Simulation summary

1. Zr2TiO6 in Pbcn: r2SCAN meta-GGA calculated band gap 3.8 eV